formula; space group; case; method; remark; result
gaseous Ir(OMe)3; -; name: trimethoxoiridium; binary-encounter-Bethe (BEB) theory on G0W0 levels//ωB97X-D3(BJ); not checked against measurements; "electron-impact TICS at 70 eV 21.9 Å²; electron-impact TICS at 100 eV 21.6 Å²; electron-impact TICS at 200 eV 17.6 Å²; electron-impact TICS at 500 eV 10.6 Å²; electron-impact TICS at 1000 eV 6.50 Å²"
NiSi(010) (clean surface, Pnma indexing, b = shortest axis); -; "surface Ni atom (bonded to 4 Si, and to C and Ni of the adsorbate; 0.3 Å above the adsorbate-free surface's top heavy atom) beside intact adsorbed Ni(CO)4, adsorbate coverage of 0.89 per nm²"; r2SCAN ΔSCF on r2SCAN+rVV10 geometries; "its lab check passed, but had no case like this; the thin slab distorts; the surface is metastable, as it has a lower form; partly dissociated, with a bond stretched by over 18%; at best metastable, as a reacted form is lower"; "Ni 2p3/2 CLS relative to the substrate component 0.05 eV; initial-state term of ΔEB(Ni 2p3/2) relative to the substrate line -0.01 eV; final-state relaxation term in BE(Ni 2p3/2) − BE(substrate Ni 2p3/2) 0.06 eV"
anatase TiO2:Y,F (2 Y replacing Ti, 2 F replacing O, 8-formula-unit cell); -; energetically most favorable arrangement found, stress-free (P-1), referred to the ideal anatase cell with a ≤ b; DFT-LDA; "the same calculation in r2SCAN+rVV10 missed its lab check; the anatase cell is partly reconstructed"; soft-mode dielectric strength normalised to the sum over all polar phonons (E ∥ c) 0.21
LiNbO3-type LiTaO3; -; vanadium substituting for tantalum; HSE06 hybrid DFT; "a less sure level; less sure for a partly filled d or f shell; the carriers may be the host's own; a charge may not be stable; the host's gap is unsure; this method missed its lab check"; "charge-state transition level (2+/0) referenced to the VBM 1.32 eV; charge-state transition level (2+/0) under the CBM 4.10 eV"
monoclinic Ga2O3; -; zirconium-iron pair (Zr_Ga–Fe_Ga), charge +1, spin 5/2, on the Ga site with 6 O at a mean 2.00 Å and the Ga site with 6 O at a mean 2.00 Å, about C1 symmetry, nucleus: O with 2 Ga at 1.84 Å and 1 Fe at 1.96 Å, 1.96 Å from the atom with the most spin; PBEsol on HSE06 geometries; -; "Fermi contact hyperfine coupling a_iso of ¹⁷O -16.5 MHz; A_dip(¹⁷O) (A∥ = A_iso + 2A_dip) -1.31 MHz; ¹⁷O quadrupole coupling constant 5.49 MHz; site spin magnetisation (Voronoi-cell integration) 0.151 electrons"
GaAs; -; tantalum substituting for gallium, defects of charge +2 at 1 × 10²⁰ cm⁻³, no scattering by free electrons or holes; r2SCAN + T-matrix and Boltzmann transport; this method missed its lab check on dopants that give free carriers; "average mass-only phonon-defect scattering rate at 0.5 THz 0.030 ns⁻¹; average mass-only phonon-defect scattering rate at 1 THz 0.80 ns⁻¹; average mass-only phonon-defect scattering rate at 1.5 THz 15 ns⁻¹; average mass-only phonon-defect scattering rate at 2 THz 60 ns⁻¹; average mass-only phonon-defect scattering rate at 3 THz 22 ns⁻¹; average mass-only phonon-defect scattering rate at 4 THz 7.7 ns⁻¹"
molybdenite (MoS2); P63/mmc; phosphorus-fluorine pair (P_S–F_S), 2H polytype, at the measured lattice, charge 0, atom: P with 3 Mo at 2.41 to 2.44 Å and 1 S at 3.12 Å, part of the defect; r2SCAN meta-GGA; -; ground-state Bader charge of P -0.41 e
amorphous In-Ga-Zn-O (In:Ga:Zn = 1:3:2); -; "O atom (bonded to 2 Ga and 2 Zn; 2.59 Å from the defect) at interstitial H (charge +1; as a hydroxyl; nearest metals Ga at 2.3 Å, Zn at 2.4 Å, Zn at 2.5 Å, Zn at 2.7 Å and Ga at 2.9 Å)"; r2SCAN meta-GGA; "such values missed their lab check; a learned potential made the glass; includes a lasting rearrangement of the glass"; "C_Q (e²qQ/h) of ¹⁷O 1.73 MHz; quadrupole asymmetry parameter η 0.84"
baddeleyite-type HfO2; -; vacancy-calcium pair (Va_O–Ca_Hf), charge +1, spin 1/2, on the O site with 3 Hf at a mean 2.08 Å, about C1 symmetry, nucleus: O with 3 Hf at 2.02 to 2.15 Å, 2.93 Å from the atom with the most spin; HSE06 hybrid DFT; this charge is never the stable one; Np↑ − Np↓ in the atom's PAW sphere 0.021 electrons
an O vacancy near the interface of monoclinic HfO2(001) on amorphous SiO2; -; 2.5 Å into the monoclinic HfO2 from interface 1; HISS; "one site in one model; shallow levels aren't counted"; "most stable charge state for EF at the valence band maximum of monoclinic HfO2 2 e; stable charge with the Fermi level at the CBM of monoclinic HfO2 -2 e"
amorphous In-Ga-Zn-O (In:Ga:Zn = 2:3:1); -; "In atom (bonded to 6 O; to 5 O without the defect; 2.66 Å from the defect) at interstitial H (charge +1; as a hydroxyl; nearest metals Ga at 2.6 Å, In at 2.7 Å, In at 2.7 Å, Zn at 3.2 Å and Ga at 3.2 Å)"; r2SCAN meta-GGA; "not checked against measurements; a learned potential made the glass; includes a lasting rearrangement of the glass; without the cell's charged background, about 0.2 eV higher per unit of positive charge; with the core hole its sign may differ"; "In 1s binding energy shift without final-state effects, relative to the In average in the defect-free film 0.03 eV; change in the atom's initial-state In 1s binding energy on introducing the defect 0.04 eV"
Ca segregant at the Σ3 (112)[1-10] STGB in bcc Mo; -; 0.73 nm² per solute atom; GGA-PBEsol; only its sign in r2SCAN was checked against measurements; free-surface minus interface segregation energy per solute atom (Rice-Wang, negative = embrittling), with the solute at its as-cleaved surface site -3.53 eV
gas-phase dissociation S(NEtMe)2 → S(NEtMe) + NEtMe; -; -; B2GP-PLYP-D3(BJ)//ωB97X-D3(BJ); not checked against measurements; D_0 1.95 eV
InP; -; vacancy-cadmium pair (Va_P–Cd_In), charge 0, atom: Cd with 3 P at 2.49 Å, part of the defect; r2SCAN ΔSCF; "such values missed their lab check, which had only other elements; one k-point can split like atoms by about 0.3 eV"; "Cd 3d XPS chemical shift vs. Cd on the In site (q = -1) 0.80 eV; Cd 3d BE shift due to initial-state effects, relative to the Cd-on-In defect at q = -1 0.74 eV; final-state contribution to the Cd 3d core-level shift relative to Cd on the In site in charge state -1 0.06 eV"
amorphous InGaZnO4 surface at a coverage of 6.9 OH per nm²; -; "Zr atom (in C6H16N2Zr; bonded to 2 N, and to 2 O of the surface) of the adsorbed product of the step O-H* + O-Zr(NEtMe)3* → (O)2Zr(NEtMe)2* + HNEtMe (earlier: Zr(NEtMe)4 binds at O-H and loses NEtMe as HNEtMe), adsorbate coverage of 0.86 per nm²"; PBEsol ΔSCF on r2SCAN+rVV10 geometries; "not checked against measurements; one small patch, and a learned potential made the glass; the surface is metastable, as it has a lower form; the product may have lower forms; less sure for a transition metal in a compound"; core-level Zr 3d5/2 binding-energy shift (relative to Zr bonded to 4 N in gaseous Zr(NEtMe)4) 0.02 eV
the reaction ScBr3* + Al* → ScBr2* + AlBr* on Al/Sc-terminated Al3Sc(111) precovered with 16.4 Al per nm²; -; 1.16 nm² cell; r2SCAN+rVV10//rev-vdW-DF2; "the same calculation in rev-vdW-DF2 missed its lab check on clean surfaces' barriers; the surface itself rearranges; the layer rearranges into a lower form than its reference; an adsorbed state may be short-lived"; E_act vs. separately adsorbed reactants 0.71 eV